DFT results

SiH3N(CH3)2(ads) → N(CH3)2(ads) + SiH3(ads) on NbSi2(10-12) (Si termination, Nb precoverage 16.9 nm⁻²), slab area 1.53 × 10⁻¹⁴ cm² per cell by harmonic transition-state theory on RPBE//rev-vdW-DF2 (remark: the surface itself rearranges; the layer rearranges into a lower form than its reference; an adsorbed state may be short-lived; it may split as it lands; counts from the reactant's rearranged layer; the layer is metastable; only an estimate, as no saddle converged; may be too fast, as any rise to the separated fragments isn't counted) -> log10 of the forward rate coefficient in s⁻¹ at 200 °C 8.6, log10 of the forward rate coefficient in s⁻¹ at 300 °C 9.3, log10 of the forward rate coefficient in s⁻¹ at 400 °C 9.8
reaction Ir(C2H4)2(Cp)* → Ir(cyclo[CCHCHCHCH])(C2H4)2* + H* on Si-terminated IrSi(011) (axes b < a < c) by harmonic transition-state theory on rev-vdW-DF2 (remark: this method missed its lab check on barriers; the barrier may be far too high, as the path may not begin at the reactant's lowest pose) -> log10 of the forward rate coefficient in s⁻¹ at 200 °C 2.1, log10 of the forward rate coefficient in s⁻¹ at 300 °C 4.2, log10 of the forward rate coefficient in s⁻¹ at 400 °C 5.7, log10 γ at 300 °C, γ = reaction probability per gas-surface collision -0.5
reaction NiCp(NO)* → Ni(Cp)* + NO* on Ni-terminated δ-Ni2Si(100) (axes b < a < c) precovered with 22.9 Ni per nm², slab area 1.05 × 10⁻¹⁴ cm² per cell by harmonic transition-state theory on RPBE//rev-vdW-DF2 (remark: the barrier may be too high, as the path starts above the reactants' lowest state; the program warned about an electronic state; only an estimate, as no saddle converged; may be too fast, as any rise to the separated fragments isn't counted) -> log10 of the forward rate coefficient in s⁻¹ at 200 °C 7.0, log10 of the forward rate coefficient in s⁻¹ at 300 °C 8.1, log10 of the forward rate coefficient in s⁻¹ at 400 °C 8.9, log10 γ at 300 °C, γ = reaction probability per gas-surface collision 0.0
the reaction Al(C2H5)I* → Al(C2H5)* + I* on Al/Cu-terminated η2-CuAl(001) (axes b < c < a) by harmonic transition-state theory on optB88-vdW//rev-vdW-DF2 (remark: the same calculation in rev-vdW-DF2 missed its lab check on barriers; the saddle has no imaginary mode on a rigid slab) -> log10 of the forward rate coefficient in s⁻¹ at 200 °C 9.8, log10 of the forward rate coefficient in s⁻¹ at 300 °C 10.2, log10 of the forward rate coefficient in s⁻¹ at 400 °C 10.5, base-10 logarithm of the per-site reverse rate constant in s⁻¹ at 300 °C and unit coverages 9.3
SiClN(CH3)2* dissociation into N(CH3)2* + SiCl* on the silicon-terminated (210) surface of HfSi (b < c < a setting) by harmonic transition-state theory on RPBE//rev-vdW-DF2 -> log10 of the forward rate coefficient in s⁻¹ at 200 °C 3.9, log10 of the forward rate coefficient in s⁻¹ at 300 °C 5.6, log10 of the forward rate coefficient in s⁻¹ at 400 °C 6.8, base-10 logarithm of the per-site reverse rate constant in s⁻¹ at 300 °C and unit coverages 7.5
reaction Ru(chd)(CO)3* → Ru(cyclo[CH2CHCHCHCHCH])(CO)3* + H* on Al-terminated RuAl(100) precovered with 6.2 CH3 per nm², 1.61 nm² cell, chd: 1,3-cyclohexadiene by harmonic transition-state theory on optB88-vdW//rev-vdW-DF2 (remark: the same calculation in rev-vdW-DF2 missed its lab check on clean surfaces' barriers; the barrier may be too high, as the path starts above the reactants' lowest state; may be too fast, as any rise to the separated fragments isn't counted) -> log10 of the forward rate coefficient in s⁻¹ at 200 °C -12.8, log10 of the forward rate coefficient in s⁻¹ at 300 °C -8.7, log10 of the forward rate coefficient in s⁻¹ at 400 °C -5.8, log10 γ (reaction probability per gas-phase collision with the surface, no blocking by the layer, 300 °C) -19.9
the reaction CHCCHCHC* → CHCHC* + CHC* on Ir(100) by harmonic transition-state theory on r2SCAN+rVV10//rev-vdW-DF2 (remark: the same calculation in rev-vdW-DF2 missed its lab check on barriers) -> log10 of the forward rate coefficient in s⁻¹ at 200 °C -4.8, log10 of the forward rate coefficient in s⁻¹ at 300 °C -1.6, log10 of the forward rate coefficient in s⁻¹ at 400 °C 0.7, base-10 logarithm of the per-site reverse rate constant in s⁻¹ at 300 °C and unit coverages -0.1
surface reaction AlCl3* → AlCl2* + Cl* over NiAl(110) (Al/Ni termination) at an iPr-amd coverage of 1.2 per nm², 1.64 nm² cell, iPr-amd: N,N'-diisopropylacetamidinate by harmonic transition-state theory on r2SCAN+rVV10//rev-vdW-DF2 (remark: the same calculation in rev-vdW-DF2 missed its lab check on clean surfaces' barriers; the barrier may be too high, as the path starts above the reactants' lowest state; may be too fast, as any rise to the separated fragments isn't counted) -> log10 of the forward rate coefficient in s⁻¹ at 200 °C 7.0, log10 of the forward rate coefficient in s⁻¹ at 300 °C 8.0, log10 of the forward rate coefficient in s⁻¹ at 400 °C 8.7, log10 γ (reaction probability per gas-phase collision with the surface, no blocking by the layer, 300 °C) 0.0
RhCl(PF3)2* dissociation into RhCl(PF3)* and PF3* on Rh(100) by harmonic transition-state theory on RPBE//rev-vdW-DF2 (remark: a bond is so stretched that an adsorbate may be little more than its pieces; it probably has a faster way to split) -> log10 of the forward rate coefficient in s⁻¹ at 200 °C 11.2, log10 of the forward rate coefficient in s⁻¹ at 300 °C 11.3, log10 of the forward rate coefficient in s⁻¹ at 400 °C 11.4
reaction Co(tmeda)Cl2* → Co(tmeda)Cl* + Cl* on Si-terminated CoSi2(111) precovered with 2.7 N(CH3)2 per nm², 1.49 nm² cell, tmeda: tetramethylethylenediamine by harmonic transition-state theory on r2SCAN+rVV10//rev-vdW-DF2 (remark: the same calculation in rev-vdW-DF2 missed its lab check on clean surfaces' barriers; a bond is so stretched that an adsorbate may be little more than its pieces; includes a transfer of charge that depends on the cell, and is probably overstated; only an estimate, as no saddle converged; may be too fast, as any rise to the separated fragments isn't counted) -> log10 of the forward rate coefficient in s⁻¹ at 200 °C 9.0, log10 of the forward rate coefficient in s⁻¹ at 300 °C 9.5, log10 of the forward rate coefficient in s⁻¹ at 400 °C 9.8
the reaction SiF3I* → SiF2I* + F* on Ni/Si-terminated NiSi(010) (axes b < a < c) by harmonic transition-state theory on r2SCAN+rVV10//rev-vdW-DF2 (remark: the same calculation in rev-vdW-DF2 missed its lab check on barriers; the path may rise further; only an estimate, as no saddle converged) -> log10 of the forward rate coefficient in s⁻¹ at 200 °C 9.2, log10 of the forward rate coefficient in s⁻¹ at 300 °C 9.7, log10 of the forward rate coefficient in s⁻¹ at 400 °C 10.0, base-10 logarithm of the per-site reverse rate constant in s⁻¹ at 300 °C and unit coverages -0.6, log10 γ at 300 °C, γ = reaction probability per gas-surface collision -2.7
the reaction CH3CCH* → CH2CCH* + H* on Hf/N-terminated HfN(100) by harmonic transition-state theory on r2SCAN+rVV10//rev-vdW-DF2 (remark: the same calculation in rev-vdW-DF2 missed its lab check on barriers) -> log10 of the forward rate coefficient in s⁻¹ at 200 °C 2.6, log10 of the forward rate coefficient in s⁻¹ at 300 °C 4.3, log10 of the forward rate coefficient in s⁻¹ at 400 °C 5.5, base-10 logarithm of the per-site reverse rate constant in s⁻¹ at 300 °C and unit coverages 0.1, log10 γ at 300 °C, γ = reaction probability per gas-surface collision 0.0